Cs1 Rb1 S1 (space group P4/nmm) | DFT-PBEsol | mean electronic relative permittivity 3.937 | long-wavelength refractive index (mean over directions) 1.984 | birefringence (extraordinary less ordinary index) 0.042